Computed values

Experimentally, CdIn2Se4 (I-4) has a band gap of 1.3 eV (β, indirect, absorption edge). Calculations on defect chalcopyrite CdIn2Se4 (I-4) with HSE06@PBE yield a theoretical band gap of 1.72 eV.

With DFT (r2SCAN), we obtain for ZrMo3N4 (P-3m1) (at 6 GPa) a volume of 10.3 Å³ per atom.

With MACE-MPA-0 (machine-learned potential), we obtain for Na3InF6 (Fm-3m, No. 225) a volume of 16.0 Å³ per atom.

Calculations on Zn2Cd4SeTe5 (Pmm2, No. 25) (+2.4% equibiaxial strain in (010)) with DFT (PBEsol) yield a theoretical band gap of 0.38 eV.